When the reaction SiH3OC(CF3)(CHC(CF3)(O))* → SiH2OC(CF3)(CHC(CF3)(O))* + H* on Ir(211) is calculated with harmonic transition-state theory on optB88-vdW//rev-vdW-DF2 (remark: the same calculation in rev-vdW-DF2 missed its lab check on barriers; it probably has a faster way to split; the saddle is mainly another motion than the bond's breaking), the log10 of the forward rate constant in s⁻¹ (200 °C) is 12.0, the log10 of the forward rate constant in s⁻¹ (300 °C) is 12.1, the log10 of the forward rate constant in s⁻¹ (400 °C) is 12.1 and the log10 of the reaction probability per collision from the gas (300 °C) is 0.0.
When the reaction Al(CH3)ClI* → Al(CH3)I* + Cl* on Al-terminated γ-TiAl(110) is calculated with harmonic transition-state theory on r2SCAN+rVV10//rev-vdW-DF2 (remark: the same calculation in rev-vdW-DF2 missed its lab check on barriers; the slab's lower magnetic state isn't used), the log10 of the forward rate constant in s⁻¹ (200 °C) is 10.2, the log10 of the forward rate constant in s⁻¹ (300 °C) is 10.7, the log10 of the forward rate constant in s⁻¹ (400 °C) is 11.0, the log10 of the backward rate constant in s⁻¹ (300 °C, per site at unit coverages) is 12.0 and the log10 of the reaction probability per collision from the gas (300 °C) is 0.0.
We ran harmonic transition-state theory on optB88-vdW//rev-vdW-DF2 on Mo(NH2)(CO)3* → Mo(NH)(CO)3* + H* on the Mo/N-terminated β-Mo2N(001) surface (remark: the same calculation in rev-vdW-DF2 missed its lab check on barriers) and found that its log10 of the forward rate constant in s⁻¹ (200 °C) is 2.1, its log10 of the forward rate constant in s⁻¹ (300 °C) is 4.1, its log10 of the forward rate constant in s⁻¹ (400 °C) is 5.4 and its log10 of the backward rate constant in s⁻¹ (300 °C, per site at unit coverages) is 2.0.
We ran harmonic transition-state theory on optB88-vdW//rev-vdW-DF2 on Rh(211): cyclo[C(C)CHCHCHCH]* → cyclo[C(C)CCHCHCH]* + H* (remark: the same calculation in rev-vdW-DF2 missed its lab check on barriers) and found that its log10 of the forward rate constant in s⁻¹ (200 °C) is 4.5, its log10 of the forward rate constant in s⁻¹ (300 °C) is 6.0, its log10 of the forward rate constant in s⁻¹ (400 °C) is 7.1 and its log10 of the backward rate constant in s⁻¹ (300 °C, per site at unit coverages) is 8.3.
We ran harmonic transition-state theory on RPBE//rev-vdW-DF2 on scission of surface-bound RuCl2(CO)3 into surface-bound RuCl2(CO)2 and CO on Ru(0001) predosed with H to 9.8 atoms/nm² (cell cross-section 1.02 nm^2) (remark: may be too fast, as any rise to the separated fragments isn't counted) and found that its log10 of the forward rate constant in s⁻¹ (200 °C) is 11.2, its log10 of the forward rate constant in s⁻¹ (300 °C) is 11.5, its log10 of the forward rate constant in s⁻¹ (400 °C) is 11.6 and its log10 of the reaction probability per collision from the gas (300 °C, if the layer doesn't block it) is 0.0.
When CHNH2* dissociation to CHNH* + H* on Si-terminated PtSi(011) (cell axes ordered b < a < c) is calculated with harmonic transition-state theory on RPBE//rev-vdW-DF2, the log10 of the forward rate constant in s⁻¹ (200 °C) is 6.4, the log10 of the forward rate constant in s⁻¹ (300 °C) is 7.5, the log10 of the forward rate constant in s⁻¹ (400 °C) is 8.3 and the log10 of the backward rate constant in s⁻¹ (300 °C, per site at unit coverages) is 6.4.
When scission of surface-bound Mo(CO)6 into surface-bound Mo(CO)5 and CO on Mo(110) predosed with O to 11.4 atoms/nm² (cell cross-section 1.75 nm^2) is calculated with harmonic transition-state theory on RPBE//rev-vdW-DF2 (remark: the layer rearranges into a higher form than its reference, and a lower one may exist; the layer has a lower arrangement that the search missed; may be too fast, as any rise to the separated fragments isn't counted; the reactant is unbound in this method, so this means little), the log10 of the forward rate constant in s⁻¹ (200 °C) is 6.6, the log10 of the forward rate constant in s⁻¹ (300 °C) is 7.6 and the log10 of the forward rate constant in s⁻¹ (400 °C) is 8.3.
We ran harmonic transition-state theory on rev-vdW-DF2 on the reaction CHNH* → CH* + NH* on Si-terminated IrSi(011) (axes b < a < c) (remark: this method missed its lab check on barriers) and found that its log10 of the forward rate constant in s⁻¹ (200 °C) is -4.6, its log10 of the forward rate constant in s⁻¹ (300 °C) is -1.5, its log10 of the forward rate constant in s⁻¹ (400 °C) is 0.6 and its log10 of the backward rate constant in s⁻¹ (300 °C, per site at unit coverages) is 10.9.